DFT results

crystal; symmetry; system; method; remark; result
gaseous GeH3(SiH3); -; name: (silyl)germane; CCSD(T)//ωB97X-D3(BJ); not checked against measurements; IP_ad 9.46 eV
InGaZnO4 with an amorphous structure; -; "Zn atom (bonded to 5 O; 2.81 Å from the defect) at an O vacancy holding two H (charge 0; as two H on metals; the missing O was bonded to 3 In and 1 Zn; nearest metals Zn at 1.9 Å, In at 2.2 Å, In at 2.2 Å, In at 2.3 Å and Zn at 3.0 Å)"; LAK on r2SCAN geometries; "such values missed their lab check; a learned potential made the glass"; ⁶⁷Zn quadrupole coupling constant (C_Q) 24.2 MHz
one selenium atom on free-standing single-layer hexagonal BN containing a single boron vacancy; -; -; r2SCAN+rVV10; barely checked against measurements; "adsorption energy at the most favorable site (isolated-atom reference, positive if exothermic) 5.63 eV; energy relative to an adatom on the pristine sheet (at its deepest site) -5.18 eV"
tetragonal (P42/nmc) ZrO2 with Sc on 6.25% of the cation sites and compensating vacancies on 1.56% of the O sites; -; clamped to the polar phase's (111) plane at -3% biaxial strain, in its own lowest orientation, one quasi-random Zr30Sc2O63 cell; DFT-LDA; "not checked against measurements; the tetragonal cell is distorted, and is tetragonal only on average"; "short lattice constant of the pseudocubic cell 5.016 Å; length of the middle pseudocubic axis 5.020 Å; length of the longest pseudocubic cell edge 5.105 Å"
perovskite phase of KTaO3; -; (001) film at +2% biaxial strain, space group Amm2, pseudocubic axes a ≤ b, single domain at 0 K and fixed strain; DFT-LDA; "the same calculation in r2SCAN+rVV10 missed its lab check; the cell is polar, so this may be a frozen ferroelectric's response; the soft mode is very sensitive to the pseudopotentials"; "large-signal out-of-plane permittivity over ±1 MV/cm 46.2; induced out-of-plane polarisation at a field of 1 MV/cm 4.00 μC/cm²; volumetric energy storage density (ESD) at 1 MV/cm applied across the film thickness 2.00 J/cm³"
clean α-Al2O3(0001) surface; -; ordered monolayer of the alcohol C4H10O (R-OH → RO* + H*, R = butyl, H* on a surface anion), Γ = 3.41 molecules nm⁻², 2/cell; r2SCAN+rVV10 on rev-vdW-DF2 geometries; "this kind of calculation missed its lab check; such changes were mostly too negative; protons moved, so the layer isn't quite the equation's product; a surface atom has sunk, which raises the work function, and another form may be as low"; work function shift ΔΦ on coating (vacuum-level step, excluding band bending) -0.26 eV
(0001) face of alpha-quartz SiO2 bearing 9.7 fluorine atoms per square nanometer; -; etch step (*O)2SiF2 + CHF3(g) → (*O)SiF3 + *OCHF2 (CHF3 breaking the Si-O back bond), cell area 1.44 nm²; HSE06-D3(BJ)//r2SCAN+rVV10 with a CCSD(T) cluster correction; r2SCAN+rVV10 missed its lab check on barriers; "activation energy from the adsorbed state 3.30 eV; transition-state energy relative to the separated reactants 3.15 eV; E_a,rev 1.82 eV; effective barrier (largest energy rise from an earlier to a later state along the pathway) 3.30 eV"
thermal ALD of CuAl2 on Al-terminated θ-CuAl2(001) from Cu(acac)2, then AlI3, then H2; -; doses: 10 Pa for 2 s then 100 Pa for 10 s then 100 Pa for 10 s, with 5 s purges, acac: acetylacetonate; a mean-field microkinetic model on RPBE//rev-vdW-DF2 (worse than guessing on published processes); "this model missed its lab check; the precursor already loosens a ligand as it lands; the model has no sink for the precursor's carbon, so any that stays limits growth; saturation is unsure, as dense layers rebuild the surface; no growth of CuAl2, with solid C favoured; that may be false, as this functional puts deposition too far uphill; not yet steady"; "net Al growth per cycle at 200 °C -0.060 atoms/nm²; net Cu growth per cycle at 200 °C -0.029 atoms/nm²"
c-BN; -; Zn dopant on a B site, minimum-energy configuration at every charge state; r2SCAN meta-GGA; "one charge would lose its carrier to a band; not checked against measurements"; "donor level (1+/0) above E_v -0.14 eV; pressure coefficient of ε(+1/0) − E_V 0 meV/GPa; pressure coefficient of the depth of the (+1/0) charge transition level below the conduction band edge 3 meV/GPa"
SiC; F-43m, No. 216; γ-line for a rigid shift of 1/2[1-10] on the (111) plane, shuffle set, free-electron concentration of 10×10²⁰ cm⁻³; PBEsol on r2SCAN geometries; not checked against measurements; unstable stacking fault energy γ_usf with in-plane relaxation also allowed 3331 mJ/m²
ZrO2 (polar orthorhombic Pca2₁) doped with Ga on 6.25% of the cation sublattice and charge-balanced by vacancies on 1.56% of O sites; -; (111) film, 0% biaxial strain, Zr30Ga2O63 SQS cell, single domain, axis 1 = long axis, axis 3 ∥ P (fluorite reference); DFT (PBEsol); not checked against measurements; "stiffness matrix element C11 315 GPa; stiffness matrix element C22 366 GPa; stiffness matrix element C33 372 GPa; stiffness matrix element C23 128 GPa; stiffness matrix element C13 103 GPa; stiffness matrix element C12 129 GPa"
gaseous TiF2⁻; -; doublet, anion of: titanium difluoride; ωB97X-D3(BJ); -; "centre-to-ligand Ti–F distance 1.857 Å; F–Ti–F interatomic angle 178 degrees"
initially bare monoclinic ZrO2 (-111) surface at a HBr coverage of 6.8 nm⁻²; -; 1.33 nm² supercell; RPBE//r2SCAN+rVV10; a rebuilt layer, which a real surface needn't reach; change in the vacuum level from the unmodified surface, with potentials aligned deep in the slab 1.58 eV
gas-phase reaction MoF(OH)4 → Mo(OH)4 + F; -; -; ωB97M-V//PBE0-D3(BJ); -; "bond strength as the dissociation enthalpy at T = 298 K 443.0 kJ mol⁻¹; Gibbs free energy change of the reaction at 298 K and 1 bar 396 kJ mol⁻¹; Gibbs free energy change of the reaction at 500 K and 1 bar 365 kJ mol⁻¹; Gibbs free energy change of the reaction at 700 K and 1 bar 334 kJ mol⁻¹"
pair of neutral K and Pb atoms in vacuum; -; lowest-energy electronic state found; scalar-relativistic r2SCAN; -; "relative energy E_rel of the second-lowest vs. the lowest electronic configuration found at 2.2 Å 0.18 eV; relative energy E_rel of the second-lowest vs. the lowest electronic configuration found at 2.4 Å 0.65 eV"
HCHO adsorbed on Co/Si-terminated CoSi(100); -; -; detailed balance with unit sticking on optB88-vdW//rev-vdW-DF2; the same calculation in rev-vdW-DF2 missed its lab check on binding energies; "log10 of the thermal desorption rate constant k_des in s⁻¹ at 200 °C 2.3; log10 of the thermal desorption rate constant k_des in s⁻¹ at 300 °C 4.9; log10 of the thermal desorption rate constant k_des in s⁻¹ at 400 °C 6.6"